First-principles data

Pb4SnS4Se [#5], Al_Sn, 1 in 5 by DFT (r2SCAN) -> lattice constant a 7.300 Å, unit-cell edge length b 21.38 Å, lattice parameter c 4.190 Å, average distance from the dopant site to its 6 nearest neighbors 2.506 Å
BaV3O8 [P21/m], S substituting for O (site 3 of 6), 1 in 32 by DFT-PBEsol -> net spin magnetic moment per cell 4 Bohr magnetons, highest spin moment of any atom 0.607 Bohr magnetons
BaAuZnIn [R3m], neutral Zn-on-Au antisite, 32-atom cell by DFT (r2SCAN) -> mean radial shift ⟨Δr⟩ of the defect's first neighbours (negative if inward) -0.035 Å, maximum displacement of a host atom from its unrelaxed position 0.142 Å
WC-type niobium(III) nitride, Pt_Nb, 1 in 18 by DFT (r2SCAN) -> lattice constant a 2.961 Å, lattice parameter c 2.875 Å, average distance from the dopant site to its 6 nearest neighbors 2.411 Å, volumetric strain based on volume per atom 0.487 %
zirconium disulphide [#227] by DFT (r2SCAN) -> formation enthalpy -1.82 eV/atom; vs experiment: ZrS2 (hexagonal, P-3m1): formation enthalpy -577.4 kJ/mol (298 K)
Ti3Ru [#225], W_Ti (next to 4 Ru and 4 Ti), 1 in 24 by DFT (r2SCAN) -> density of states within about 0.4 eV of the Fermi energy 0.849 states/eV per atom, spin polarisation of the electronic states near the Fermi level -9.68 %, net spin magnetic moment per cell 22.13 Bohr magnetons, highest spin moment of any atom 1.383 Bohr magnetons
CdHg3Te4 [Amm2], In substituting for Hg (site 1 of 2), 1 in 12 by PET-MAD-S 1.6 (machine-learned potential) -> ΔE_sub -0.77 eV
PtPd2Ni5 [Pmm2], neutral Ni vacancy (site 5 of 5), 32-atom cell, from the pure elements by DFT (r2SCAN) -> defect formation energy 1.15 eV
InClBr2 [#5], atomically thin sheet, 3 layers by HSE06+D3 -> E_vac − E_VBM 8.26 eV
Ir2Si [#62], Sn_Si, 1 in 8 by DFT (r2SCAN) -> ΔE_sub 2.31 eV
manganous bromide [#186], atomically thin sheet, 1 layer by DFT (LDA) -> highest spin moment of any atom 4.277 Bohr magnetons, MAE (positive for easy axis) 0.017 meV per atom, MCA energy per film area (positive: easy axis, negative: easy plane) 0.062 mJ/m², orbital magnetic moment of the most magnetic element 0.017 Bohr magnetons
LaPd4P2 [#136], Pd_i^0, 28-atom cell by DFT-PBEsol -> density of states within about 0.4 eV of the Fermi energy 0.535 states/eV per atom
Au2Ni3Sn2 [#166], (0001) surface, 13.5 Å film by DFT (r2SCAN) -> work function Φ 4.69 eV
Rh4Cu [#87], (110) surface, 8.4 Å film by HISS -> theoretical VBM–CBM gap 0.00 eV
Mg5ZnO6 [#115] by SevenNet-0 (machine-learned potential) -> formation enthalpy -2.40 eV/atom
Fe11Ge5 [Pm-3m], neutral Fe-on-Ge antisite (site 2 of 3), 32-atom cell by r²SCAN+rVV10 -> density of states within about 0.4 eV of the Fermi energy 0.802 states/eV per atom, spin polarisation of the electronic states near the Fermi level -52.35 %, net spin magnetic moment per cell 55.73 Bohr magnetons, highest spin moment of any atom 3.041 Bohr magnetons
Zr3TiTe8 [C2/m], neutral F interstitial, 24-atom cell, from the pure elements by vdW-DF3-opt2 (remark: doubtful: it includes the strain energy of another functional's geometry) -> defect formation energy -2.10 eV
HfZrV2Se8 [#12], atomically thin sheet, 1 layer by HSE12s -> highest spin moment of any atom 1.801 Bohr magnetons
Mg3Co4Si4 [I-43m] by DFT (r2SCAN) -> density of states within about 0.4 eV of the Fermi energy 0.406 states/eV per atom
LaAgSb2 [#129] by DFT (r2SCAN) (remark: doubtful) -> density of states within about 0.2 eV of the Fermi energy 0.201 states/eV per atom
Zn5STe4 [Imm2], (100) surface, 8.4 Å film by hybrid DFT (HSE06) -> theoretical VBM–CBM gap 2.80 eV
LaPdCuZn [#160], In_Zn, 1 in 8 by DFT (r2SCAN) -> density of states within about 0.4 eV of the Fermi energy 0.578 states/eV per atom
Sr2ZnNAs [#11], (010) surface, 8.0 Å film by hybrid DFT (HSE06) -> average nearest-neighbor distance 2.205 Å, geometric slab thickness excluding atomic radii 5.881 Å, minimum atomic pair distance r_min 1.814 Å
IrNi5Zn6 [#65], (010) surface, 18.3 Å film by DFT-PBEsol -> E_surf 1.83 J/m^2
Y3PtAu2In3 [#157], Y_In^0, 27-atom cell by HISS -> density of states within about 0.4 eV of the Fermi energy 0.397 states/eV per atom
Hf2FeIn [#123] by DFT (LDA) (remark: doubtful: it includes the strain energy of another functional's geometry) -> formation enthalpy -0.29 eV/atom
InAl3PAs3 [#156], (11-20) surface, 10.1 Å film by hybrid DFT (HSE06) -> E_surf 0.62 J/m^2
SrCaBi6 [#123], In_Bi (next to 8 Bi and 4 Sr), 1 in 24 by HISS (remark: doubtful) -> density of states within about 0.4 eV of the Fermi energy 0.435 states/eV per atom
A15 Ti3Pt, Fe_Ti, 1 in 24 by MACE-MPA-0 (machine-learned potential) -> ΔE_sub 0.55 eV
Mg3Pt4Zn [#12], In_Zn, 1 in 4 by DFT (r2SCAN) (remark: doubtful) -> density of states within about 0.4 eV of the Fermi energy 0.237 states/eV per atom
MgCd3Zn2O6 [#146] by HSE03 -> theoretical largest eigenvalue gap in the neighborhood of the Fermi level 1.576 eV, theoretical energy of the lowest unoccupied state relative to the highest occupied state 1.576 eV
TaAuAg [#129], (110) surface, 6.0 Å film by DFT (r2SCAN) -> density of states within about 0.2 eV of the Fermi energy 0.484 states/eV per atom